DFT results

[harmonic transition-state theory on rev-vdW-DF2] reaction Cu(acac)2* → Cu(CH3C(O)CHC(CH2)O)(acac)* + H* on Al-terminated θ-CuAl2(001) precovered with 21.9 Cu per nm², 1.83 nm² cell, acac: acetylacetonate (remark: this method missed its lab check on clean surfaces' barriers; the surface itself rearranges; the layer rearranges into a lower form than its reference; an adsorbed state may be short-lived; it may split as it lands; counts from the reactant's rearranged layer; the top may be too high, as its layer is in a higher form than the reactant's; the layer is metastable; may be too fast, as any rise to the separated fragments isn't counted): lg(k_fwd/s⁻¹) at 200 °C = 3.1, lg(k_fwd/s⁻¹) at 300 °C = 4.6, lg(k_fwd/s⁻¹) at 400 °C = 5.7
[harmonic transition-state theory on RPBE//rev-vdW-DF2] dissociation of adsorbed N(CH₃)₂ into adsorbed CH₃NCH₂ and H on the Al/Co-terminated CoAl(110) surface: lg(k_fwd/s⁻¹) at 200 °C = 10.2, lg(k_fwd/s⁻¹) at 300 °C = 10.7, lg(k_fwd/s⁻¹) at 400 °C = 11.1, log10(k_rev/s⁻¹) at 300 °C, per site at unit coverages = 3.4
[harmonic transition-state theory on rev-vdW-DF2] CH₂CCH* → CH₂C* + CH* on Al/Rh-terminated RhAl(110) (remark: this method missed its lab check on barriers): lg(k_fwd/s⁻¹) at 200 °C = -5.1, lg(k_fwd/s⁻¹) at 300 °C = -1.9, lg(k_fwd/s⁻¹) at 400 °C = 0.4, log10(k_rev/s⁻¹) at 300 °C, per site at unit coverages = 7.3
[harmonic transition-state theory on RPBE//rev-vdW-DF2] cyclo[CCHCH(O)CHCH]* → cyclo[CCCH(O)CHCH]* + H* on Ru(101̄1): lg(k_fwd/s⁻¹) at 200 °C = 3.9, lg(k_fwd/s⁻¹) at 300 °C = 5.6, lg(k_fwd/s⁻¹) at 400 °C = 6.7, log10(k_rev/s⁻¹) at 300 °C, per site at unit coverages = 7.7
[harmonic transition-state theory on RPBE//rev-vdW-DF2] splitting of surface-bound BF into adsorbed boron and fluorine atoms on Ir(211) (remark: the barrier may be too low, as DFT didn't follow the whole path): lg(k_fwd/s⁻¹) at 200 °C = -5.5, lg(k_fwd/s⁻¹) at 300 °C = -2.3, lg(k_fwd/s⁻¹) at 400 °C = -0.1, log10(k_rev/s⁻¹) at 300 °C, per site at unit coverages = 6.2
[harmonic transition-state theory on r²SCAN+rVV10//rev-vdW-DF2] NHNH* → NHN* + H* on the Mo/N-terminated β-Mo₂N(001) surface (remark: the same calculation in rev-vdW-DF2 missed its lab check on barriers): lg(k_fwd/s⁻¹) at 200 °C = 2.7, lg(k_fwd/s⁻¹) at 300 °C = 4.6, lg(k_fwd/s⁻¹) at 400 °C = 5.9, log10(k_rev/s⁻¹) at 300 °C, per site at unit coverages = 2.3, log10 of the reactive sticking probability at 300 °C = 0.0
[harmonic transition-state theory on optB88-vdW//rev-vdW-DF2] reaction Ni(tmeda)* → Ni(CH3N(CH2)CH2CH2N(CH3)CH3)* + H* on Ni/Si-terminated NiSi(111), tmeda: tetramethylethylenediamine (remark: the same calculation in rev-vdW-DF2 missed its lab check on barriers): lg(k_fwd/s⁻¹) at 200 °C = 0.7, lg(k_fwd/s⁻¹) at 300 °C = 3.2, lg(k_fwd/s⁻¹) at 400 °C = 4.9, log10(k_rev/s⁻¹) at 300 °C, per site at unit coverages = -1.4
[harmonic transition-state theory on RPBE//rev-vdW-DF2] the reaction CH3CCCCH3* → CH3CCCCH2* + H* on Co/Si-terminated CoSi2(110): lg(k_fwd/s⁻¹) at 200 °C = 3.1, lg(k_fwd/s⁻¹) at 300 °C = 4.6, lg(k_fwd/s⁻¹) at 400 °C = 5.7, log10(k_rev/s⁻¹) at 300 °C, per site at unit coverages = 7.3
[harmonic transition-state theory on RPBE//rev-vdW-DF2] CH₃C(O)CHC(O)CH₂O* → CH₃C(O)CHC(CH₂)O* + O* on Cu(111): lg(k_fwd/s⁻¹) at 200 °C = 2.4, lg(k_fwd/s⁻¹) at 300 °C = 4.2, lg(k_fwd/s⁻¹) at 400 °C = 5.5, log10(k_rev/s⁻¹) at 300 °C, per site at unit coverages = 7.1
[harmonic transition-state theory on r²SCAN+rVV10//rev-vdW-DF2] MoOBr₄* → MoOBr₃* + Br* on Mo(321) (remark: the same calculation in rev-vdW-DF2 missed its lab check on barriers): lg(k_fwd/s⁻¹) at 200 °C = 11.9, lg(k_fwd/s⁻¹) at 300 °C = 12.0, lg(k_fwd/s⁻¹) at 400 °C = 12.0, log10(k_rev/s⁻¹) at 300 °C, per site at unit coverages = -11.0, log10 of the reactive sticking probability at 300 °C = 0.0
[harmonic transition-state theory on optB88-vdW//rev-vdW-DF2] reaction Ta(NH3)Cp(CO)* → TaCp(CO)* + NH3* on N-terminated ε-TaN(10-11) (remark: the same calculation in rev-vdW-DF2 missed its lab check on barriers; the barrier may be far too high, as the path may not begin at the reactant's lowest pose): lg(k_fwd/s⁻¹) at 200 °C = 9.0, lg(k_fwd/s⁻¹) at 300 °C = 10.0, lg(k_fwd/s⁻¹) at 400 °C = 10.6, log10(k_rev/s⁻¹) at 300 °C, per site at unit coverages = 0.4
[harmonic transition-state theory on rev-vdW-DF2] PF₂* → PF* + F* on Co(0001) (remark: this method missed its lab check on barriers): lg(k_fwd/s⁻¹) at 200 °C = 5.3, lg(k_fwd/s⁻¹) at 300 °C = 6.6, lg(k_fwd/s⁻¹) at 400 °C = 7.6, log10(k_rev/s⁻¹) at 300 °C, per site at unit coverages = 5.7
[harmonic transition-state theory on rev-vdW-DF2] the reaction WF6* + Si* → WF5* + SiF* on Si-terminated tetragonal WSi2(112) (remark: this method missed its lab check on barriers; DFT didn't follow the whole path): lg(kf/s⁻¹) at 200 °C, site-normalised, unit coverages = 1.6, lg(kf/s⁻¹) at 300 °C, site-normalised, unit coverages = 3.5, lg(kf/s⁻¹) at 400 °C, site-normalised, unit coverages = 4.8
[harmonic transition-state theory on optB88-vdW//rev-vdW-DF2] reaction AlH2(Me-amd)* → AlH(Me-amd)* + H* on Al/Ir-terminated IrAl(110), Me-amd: N,N'-dimethylacetamidinate (remark: the same calculation in rev-vdW-DF2 missed its lab check on barriers; a bond is so stretched that an adsorbate may be little more than its pieces): lg(k_fwd/s⁻¹) at 200 °C = 11.8, lg(k_fwd/s⁻¹) at 300 °C = 12.1, lg(k_fwd/s⁻¹) at 400 °C = 12.3, log10(k_rev/s⁻¹) at 300 °C, per site at unit coverages = 10.0
[harmonic transition-state theory on rev-vdW-DF2] the reaction AlF* → Al* + F* on Rh(211) (remark: this method missed its lab check on barriers): lg(k_fwd/s⁻¹) at 200 °C = -5.3, lg(k_fwd/s⁻¹) at 300 °C = -2.2, lg(k_fwd/s⁻¹) at 400 °C = 0.0, log10(k_rev/s⁻¹) at 300 °C, per site at unit coverages = 8.9, log10 of the reactive sticking probability at 300 °C = 0.0
[harmonic transition-state theory on rev-vdW-DF2] the reaction CH3C(CH)NC* → CH3CCH* + CN* on Co/Si-terminated CoSi(100) (remark: this method missed its lab check on barriers): lg(k_fwd/s⁻¹) at 200 °C = 3.0, lg(k_fwd/s⁻¹) at 300 °C = 4.7, lg(k_fwd/s⁻¹) at 400 °C = 5.9, log10(k_rev/s⁻¹) at 300 °C, per site at unit coverages = 7.7
[harmonic transition-state theory on r²SCAN+rVV10//rev-vdW-DF2] Al(CH₃CH(CH₂)CH₃)Cl* → Al(CH₃CH(CH₂)CH₃)* + Cl* on Al-terminated Al₃Ti(110) (remark: the same calculation in rev-vdW-DF2 missed its lab check on barriers): lg(k_fwd/s⁻¹) at 200 °C = 10.0, lg(k_fwd/s⁻¹) at 300 °C = 10.5, lg(k_fwd/s⁻¹) at 400 °C = 10.8, log10(k_rev/s⁻¹) at 300 °C, per site at unit coverages = 12.5
[harmonic transition-state theory on RPBE//rev-vdW-DF2] reaction TiNBr* + H* → TiN* + HBr* on N/Ti-terminated TiN(100) (remark: freeing the products takes more than this barrier; only an estimate, as no saddle converged; a reactant or product has no intact minimum): lg(kf/s⁻¹) at 200 °C, site-normalised, unit coverages = -10.6, lg(kf/s⁻¹) at 300 °C, site-normalised, unit coverages = -6.5, lg(kf/s⁻¹) at 400 °C, site-normalised, unit coverages = -3.6
[harmonic transition-state theory on RPBE//rev-vdW-DF2] splitting of SiClCH₃* into CH₃* and SiCl* on the silicon-terminated (021) face of ZrSi₂ (c the shortest axis, b the longest): lg(k_fwd/s⁻¹) at 200 °C = -2.4, lg(k_fwd/s⁻¹) at 300 °C = 0.2, lg(k_fwd/s⁻¹) at 400 °C = 2.0, log10(k_rev/s⁻¹) at 300 °C, per site at unit coverages = -4.1
[harmonic transition-state theory on RPBE//rev-vdW-DF2] C₂H₂_ad → CHC_ad + H_ad on TiSi₂(021) (C49 phase, Si termination, axes b > c > a): lg(k_fwd/s⁻¹) at 200 °C = 7.7, lg(k_fwd/s⁻¹) at 300 °C = 8.7, lg(k_fwd/s⁻¹) at 400 °C = 9.4, log10(k_rev/s⁻¹) at 300 °C, per site at unit coverages = 9.5, log10 of the reactive sticking probability at 300 °C = 0.0
[harmonic transition-state theory on r²SCAN+rVV10//rev-vdW-DF2] SiBrCH₃* → CH₃* + SiBr* on hex. MoSi₂(101̄1) (Si-term.) (remark: the same calculation in rev-vdW-DF2 missed its lab check on barriers): lg(k_fwd/s⁻¹) at 200 °C = 0.2, lg(k_fwd/s⁻¹) at 300 °C = 2.4, lg(k_fwd/s⁻¹) at 400 °C = 3.9, log10(k_rev/s⁻¹) at 300 °C, per site at unit coverages = -0.1
[harmonic transition-state theory on rev-vdW-DF2] NO_ads → N_ads + O_ads on NbSi₂(101̄2), Si-terminated (remark: this method missed its lab check on barriers; the surface itself rearranges): lg(k_fwd/s⁻¹) at 200 °C = 9.4, lg(k_fwd/s⁻¹) at 300 °C = 10.1, lg(k_fwd/s⁻¹) at 400 °C = 10.6, log10(k_rev/s⁻¹) at 300 °C, per site at unit coverages = -18.0
[harmonic transition-state theory on optB88-vdW//rev-vdW-DF2] surface reaction CH₂C(CH)O* + O* ⟶ CH₂C(C)O* + OH* on the Pt(111) slab (remark: the same calculation in rev-vdW-DF2 missed its lab check on barriers): lg(kf/s⁻¹) at 200 °C, site-normalised, unit coverages = -1.0, lg(kf/s⁻¹) at 300 °C, site-normalised, unit coverages = 1.5, lg(kf/s⁻¹) at 400 °C, site-normalised, unit coverages = 3.2, log10(k_rev/s⁻¹) at 300 °C, per site at unit coverages = 1.2
[harmonic transition-state theory on r²SCAN+rVV10//rev-vdW-DF2] reaction Al(CH3)3Cl* + TiCpCl2* → Ti(CH3)CpCl2* + Al(CH3)2Cl* on Al-terminated γ-TiAl(110) (remark: the same calculation in rev-vdW-DF2 missed its lab check on barriers; the energy of spin polarization is rev-vdW-DF2's; a lower minimum lies just before the saddle; only an estimate, as no saddle converged; the slab's lower magnetic state isn't used): lg(kf/s⁻¹) at 200 °C, site-normalised, unit coverages = -3.1, lg(kf/s⁻¹) at 300 °C, site-normalised, unit coverages = 0.0, lg(kf/s⁻¹) at 400 °C, site-normalised, unit coverages = 2.2